Simulation summary

| Compound | Method | Valence-band offset (film minus the substrate) [eV] | Conduction-band offset (film minus the substrate) [eV] |
|---|---|---|---|
| R-3 CaSnF6(01-12) on F-43m GaAs(110) | r²SCAN+rVV10 with HSE06 band edges | -6.44 | 0.229 |
| AlInN$_2$(100) [wurtzite (11-20)]/CdF$_2$(110) junction | r²SCAN+rVV10 with HSE06 band edges | 3.76 | 1.05 |
| BaCu$_2$S$_2$(100)/Si(111) junction, coincidence cell 3 | r²SCAN+rVV10 with HSE06 band edges | -0.271 | 0.645 |
| MgTe$_2$(100)/polar orthorhombic ZrO$_2$(100) junction | r²SCAN+rVV10 with HSE06 band edges | 3.42 | -0.340 |